the reaction CCHCHCCHC* → CCHCHC* + CHC* on Ru(0001) by optB88-vdW//rev-vdW-DF2 (remark: the same calculation in rev-vdW-DF2 missed its lab check) -> activation energy (E_a) relative to the adsorbed reactant state 1.16 eV
the reaction SiI2CH3* → CH3* + SiI2* on Si-terminated Mo3Si(110) by r²SCAN+rVV10//rev-vdW-DF2 (remark: the same calculation in rev-vdW-DF2 missed its lab check) -> activation energy (E_a) relative to the adsorbed reactant state 1.52 eV
elementary step HCOOH* + * → COOH* + H* on Rh(111) by r²SCAN+rVV10//rev-vdW-DF2 (remark: the same calculation in rev-vdW-DF2 missed its lab check; the saddle is mainly another motion than the bond's breaking; the slab's lower magnetic state isn't used) -> activation energy (E_a) relative to the adsorbed reactant state 0.41 eV, apparent activation energy relative to the gas-phase reactant -0.53 eV
dissociation of adsorbed SiH2SiH2 into 2 adsorbed SiH2 on the Si-terminated Mo5Si3(110) surface by RPBE//rev-vdW-DF2 (remark: the saddle has no imaginary mode on a rigid slab) -> activation energy (E_a) relative to the adsorbed reactant state 0.36 eV
the reaction BC* → B* + C* on Si-terminated NbSi2(10-12) by RPBE//rev-vdW-DF2 (remark: the saddle has no imaginary mode on a rigid slab; the surface itself rearranges; the barrier may be too low, as DFT didn't follow the whole path) -> activation energy (E_a) relative to the adsorbed reactant state 1.39 eV
elementary step Al(CH3)* → Al* + CH3* on the (111) surface of copper by RPBE//rev-vdW-DF2 -> activation energy (E_a) relative to the adsorbed reactant state 1.80 eV
reaction Ti(CH3)* → Ti* + CH3* on Al-terminated γ-TiAl(110) by r²SCAN+rVV10//rev-vdW-DF2 (remark: the same calculation in rev-vdW-DF2 missed its lab check; the energy of spin polarization is rev-vdW-DF2's; may be too high, as its change with spin is borrowed; the slab's lower magnetic state isn't used) -> activation energy (E_a) relative to the adsorbed reactant state 1.19 eV
the reaction Mo(PhEt)2* → Mo(PhEt)* + PhEt* on Mo(110) precovered with 4.6 H per nm², 1.75 nm² cell, PhEt: ethylbenzene by RPBE//rev-vdW-DF2 (remark: the path may rise further; only an estimate, as no saddle converged; the reactant is unbound in this method, so this means little) -> activation energy (E_a) relative to the adsorbed reactant state 1.02 eV
*CH3C(C)CH2 → *CH2C(C)CH2 + *H on Al3Ta(110) (Al-terminated) by optB88-vdW//rev-vdW-DF2 (remark: the same calculation in rev-vdW-DF2 missed its lab check) -> activation energy (E_a) relative to the adsorbed reactant state 1.30 eV
reaction cyclo[CH(SiI2)CHCHCHCH]* → (Cp)* + SiI2* on Si-terminated NiSi2(111) by rev-vdW-DF2 (remark: this method missed its lab check; a reactant or product has no intact minimum) -> activation energy (E_a) relative to the adsorbed reactant state 1.30 eV
reaction chain-C6* → CCCCC* + C* on Al/Ir-terminated IrAl(110), chain-C6: a chain of bare carbon atoms by optB88-vdW//rev-vdW-DF2 (remark: the same calculation in rev-vdW-DF2 missed its lab check) -> activation energy (E_a) relative to the adsorbed reactant state 1.97 eV
decomposition of an adsorbed C6 chain to adsorbed CCCC and adsorbed C2 on aluminum-terminated RuAl(100), chain-C6: a chain of bare carbon atoms by rev-vdW-DF2 (remark: this method missed its lab check) -> activation energy (E_a) relative to the adsorbed reactant state 1.33 eV